Calculated properties

KNaBr2 in P-3m1, on the lattice of KAgBr2 by r²SCAN -> average nearest-neighbor distance ⟨dNN⟩ 3.030 Å, ⟨d⟩ from the Na site to its 6 NNs 2.969 Å
tin diselenide, sheet, uniaxial ΔL/L0 = +2.4% along the in-plane direction orthogonal to a shortest lattice vector by PBE -> average nearest-neighbor distance ⟨dNN⟩ 2.743 Å, height difference Δz between the highest and lowest atoms 3.169 Å, shortest Se–neighbor distance in the first coordination shell 2.743 Å, largest Se–ligand distance in the first coordination shell 2.782 Å, resulting in-plane strain in the transverse direction -0.519 %
trigonal CuZn3O4 in P3m1, with the lattice vectors of CdZn3O4 by PBE -> average nearest-neighbor distance ⟨dNN⟩ 2.043 Å, ⟨d⟩ from the Cu site to its 4 NNs 2.062 Å
tetragonal Pb2TiSnO6 in P4/mmm, with the lattice vectors of Ba2TiSnO6 by PBE -> average nearest-neighbor distance ⟨dNN⟩ 2.198 Å, ⟨d⟩ from the Pb site to its 12 NNs 2.907 Å